Simulation summary

[r²SCAN+rVV10] α-N₂SZr₂, (011̄1) facet: surface energy = 1.29 J/m2
[r2SCAN] CoO₃Rh in R3̄, (0001) facet, ISPIN = 1: surface energy = 1.79 J/m2
[r²SCAN+rVV10] PdPt₃S₄ in P4₂/m, (101) facet: surface energy = 1.41 J/m2
[PBE] AuSiTh in P6̄m2, (101̄1) facet: surface energy = 1.15 J/m2